Simulation summary

In2AlGaAs2PSb (space group Pm) by r2SCAN+rVV10 (remark: doubtful: it includes the strain energy of another functional's geometry) -> ΔH_mix relative to GaAl3As2PSb (Pm) and GaIn3As2PSb (Pm) -5.57 meV atom⁻¹